crystal, functional, remark, thermodynamic threshold (T = 0 K) [eV]
F⁺ fragment ion production via e⁻ + WF(NH₂) → W(NH₂) + F⁺ + 2e⁻ in the gas phase, PBE0-D3(BJ)//ωB97X-D3(BJ), not checked against measurements; a ground state's spin is unsure, 23.39